H/Si₀.₅Ge₀.₅(100)-(2×1) with two H per dimer, one on each atom, Zr atom (in Cl3Zr; bonded to 3 Cl, and to Si of the surface) of the adsorbed product of the step Si-H* + ZrCl4 → Si-ZrCl3* + HCl, 0.82 nm⁻² coverage by r2SCAN ΔSCF on r2SCAN+rVV10 geometries (remark: not checked against measurements; one random arrangement of the alloy; the product may have lower forms; less sure for a transition metal in a compound) -> initial-state part of the Zr 3d5/2 shift (relative to Zr bonded to 4 Cl in gaseous ZrCl4) -0.67 eV
clean (10-10)-oriented AlN surface, Zr atom (in C9H17N2Zr; bonded to 2 N and 5 C, and to 2 N and Al of the surface) of reacted ZrCp(NMe2)3 (split into C9H17N2Zr (on Al and N) and C2H6N (on Al)), 0.59 nm⁻² coverage by r2SCAN ΔSCF on r2SCAN+rVV10 geometries (remark: not checked against measurements; other products may be lower; less sure for a transition metal in a compound) -> initial-state part of the Zr 3d5/2 shift (relative to Zr bonded to 3 N and 5 C in gaseous ZrCp(NMe2)3) 2.62 eV